DFT results

| compound | system | functional | remark | core-electron binding energy shift ΔCEBE of O 1s from the O mean in the defect-free film [eV] |
|---|---|---|---|---|
| amorphous InGaZnO4 (cooled at 270 K/ps) | O atom (neighbours Ga at 1.88 Å (which has 4 O), Zn at 1.98 Å (4 O), In at 2.11 Å (5 O)), defect-free, quenched sample 7 | r2SCAN ΔSCF | not checked against measurements; a learned potential made the glass | -0.07 |